Calculated properties

* monoclinic CdCaBr4 [No. 12]: DFT-LDA electron effective mass m* 0.33 mₑ
* Mo2SSe3, freestanding sheet: r2SCAN meta-GGA average nearest-neighbour interatomic distance 2.468 Å, thickness d from the bottommost to the topmost atom 3.364 Å, lattice parameter along the a axis 3.285 Å, b 5.685 Å, avg. NN distance at the Mo site (6 neighbors) 2.501 Å